Calculated properties

- wolframite-type GaTaO4 in P2/c: LDA (remark: doubtful) mh* (harmonic average over directions) 1.978 mₑ
- InAl2GaSb4 in I-4: PBEsol mh* (harmonic average over directions) 0.100 mₑ, Hill shear modulus 27.17 GPa, Young's modulus (Voigt–Reuss–Hill average) 69.08 GPa, maximum phonon frequency at Γ (simulation cell) 317.6 cm⁻¹, energy of mixing ΔE_mix (reference states: InAl₃Sb₄ and InGa₃Sb₄, both in space group I-42m) 2.711 meV per atom, νH 0.271
- orthorhombic RbAu₂PS₄ in I222: r2SCAN mh* (harmonic average over directions) 0.697 mₑ
- triclinic MgIn₂Se₂S₂ in P1: HLE17 mh* (harmonic average over directions) 0.702 mₑ
- trigonal Sr₂MgS₃ in P-3m1: TASK mh* (harmonic average over directions) 0.649 mₑ
- trigonal Ca₂SnSe₃ in P-3m1: WC mh* (harmonic average over directions) 0.347 mₑ
- Na2LiTl2Br5 in C2/m: HSEsol mh* (harmonic average over directions) 0.779 mₑ
- monoclinic Zn₂Sn₂P₃As in C2: r2SCAN mh* (harmonic average over directions) 0.183 mₑ, Hill shear modulus 41.53 GPa, Young's modulus (Voigt–Reuss–Hill average) 104.2 GPa, νH 0.254, longitudinal sound speed in the polycrystalline material 5.129 km/s, polycrystalline shear wave velocity 2.945 km/s
- Ba4Ca2HfO8 in I4/mmm: HLE17 (remark: doubtful) mh* (harmonic average over directions) 1.141 mₑ
- cubic TiIrBi in F-43m: r2SCAN mh* (harmonic average over directions) 0.363 mₑ
- monoclinic SbSAt in P2₁/m: r2SCAN mh* (harmonic average over directions) 1.292 mₑ
- trigonal KCaBiI₆ in P312: r2SCAN mh* (harmonic average over directions) 2.257 mₑ
- wolframite-type magnesium molybdate in P2/c: PBEsol (remark: doubtful) mh* (harmonic average over directions) 2.919 mₑ
- trigonal K₂AgIrCl₆ in P-3m1: PBEsol mh* (harmonic average over directions) 1.768 mₑ, Hill shear modulus 4.53 GPa, Young's modulus (Voigt–Reuss–Hill average) 12.28 GPa, elastic stiffness coefficient c11 25.78 GPa, elastic stiffness coefficient c12 10.58 GPa
- rhombohedral MgSc₂Te₄ in R-3m: rVV10 mh* (harmonic average over directions) 0.583 mₑ, Hill shear modulus 20.11 GPa, Young's modulus (Voigt–Reuss–Hill average) 50.44 GPa, elastic stiffness coefficient c11 75.23 GPa, elastic stiffness coefficient c12 20.67 GPa
- rhombohedral TeSO₆ in R-3: r2SCAN mh* (harmonic average over directions) 2.334 mₑ